Calculated properties

## amorphous SiO2 with 4.1 OH per nm², reaction [C7H17NO2Si]H* + HfCl4 → [C7H17NO2Si]HfCl3* + HCl at a full inhibitor layer of (3-aminopropyl)triethoxysilane (bound by APTES + H* → SiC7H18NO2* + C2H6O; 1.4 per nm²), 1.45 nm² cell, gas at 10 Pa
transition-state theory on rev-vdW-DF2//r²SCAN+rVV10 results
remark: not checked against measurements; from a constrained structure, not a true saddle; one patch of a glass that a learned potential made; the products lie above the transition state; the slab has a lower form; with estimated vibrations
log10 of the rate constant of the reaction from the adsorbed state in s⁻¹ (250 °C): 4.3